Formula  Symmetry  Case  Method  out-of-plane strain ε$_⊥$ for the (0001) orientation [%]
Pb2ZrSnO6  R3m  -0.8% biaxial strain in the (0001) plane  DFT-LDA  0.717
Y$_3$TiO$_6$  P$\bar{6}$2m  -1% (0001) biaxial strain  r2SCAN meta-GGA  0.749
ordered NiS$_{0.5}$Te$_{0.5}$  R3m  -3.6% (0001) biaxial strain  PBE+D3(BJ)  5.322
ordered Sn$_{0.25}$Si$_{0.25}$Ge$_{0.5}$  R3m  +0.8% (0001) biaxial strain  DFT-LDA  -0.350
Cd$_5$ZnO$_6$  P$\bar{3}$m1  +1.5% (0001) biaxial strain  DFT (PBEsol)  -1.576
CrTi6C4Al  P-6m2  +1% biaxial strain in the (0001) plane  DFT (PBE)  -0.478
Co$_2$PdNi  R$\bar{3}$m  -2% (0001) biaxial strain  DFT (PBEsol)  1.360
Na$_2$LiF$_3$  P$\bar{3}$m1  -1% (0001) biaxial strain  DFT (PBE)  0.578
TiAl (titanium monoaluminide)  P$\bar{6}$m2  +2% (0001) biaxial strain  DFT (PBE)  -1.277
Pd3P2S8  P-3m1  -1.5% biaxial strain in the (0001) plane  PBE+D3(BJ)  1.122
ordered InSe$_{0.75}$S$_{0.25}$  P3m1  +1% (0001) biaxial strain  PBE+D3(BJ)  -0.807
β-trisilicon tetranitride  -  -0.8% (0001) biaxial strain  DFT (PBEsol)  0.355